1. 3C-SiC in F-43m, interstitial N, 3C polytype, charge 0, spin 1/2, about C2v symmetry, nucleus: Si with 4 C at 1.79 to 1.90 Å, 1.79 Å from the atom with the most spin, mean of 2 alike: PBEsol on HSE06 geometries Voronoi atomic spin population ρ 0.014 electrons
2. Si (elemental silicon), chlorine substitutional (Cl_Si), charge +2, spin 1/2, about C2v symmetry, nucleus: Si with 4 Si at 2.35 to 2.36 Å, 5.68 Å from the atom with the most spin, mean of 2 alike: HSE06 Voronoi atomic spin population ρ 0.006 electrons, l = 0 projected spin population in the atom's PAW sphere 0.001 electrons, p-projected spin magnetization within the atom's PAW sphere 0.001 electrons
3. beta-trisilicon tetranitride in P63/m, interstitial gold atom (Au_i), charge 0, spin 1/2, about C3h symmetry, nucleus: Si with 4 N at 1.73 Å, 6.06 Å from the atom with the most spin, mean of 6 alike: HSE06 Voronoi atomic spin population ρ 0.000 electrons
4. baddeleyite-type hafnium(IV) oxide, interstitial molybdenum atom (Mo_i), charge +3, spin 1/2, about C1 symmetry, nucleus: Hf with 7 O at 2.04 to 2.25 Å, 3.87 Å from the atom with the most spin: DD-PBE0 on HSE06 geometries Voronoi atomic spin population ρ 0.003 electrons